DFT results

MACE-MPA-0 (machine-learned potential) gives Ti2TaNbCo2Al10 (space group I4/mmm) (remark: doubtful: this method may have relaxed the cell to another structure than the given one) an elastic stiffness c44 of 65.59 GPa.
mBEEF gives InRh2V2 (space group I4/mmm, tetragonal) (remark: doubtful: it includes the strain energy of another functional's geometry) an enthalpy of formation of -0.46 eV per atom.
r²SCAN0 gives PdSrBr6 (space group R-3m, rhombohedral) a computed band-gap energy of 1.95 eV.
When PtS (cooperite, P42/mmc) is measured, the formation enthalpy is -81.6 kJ/mol. SOGGA predicts that PtS (space group Fm-3m) has an enthalpy of formation of -0.05 eV per atom.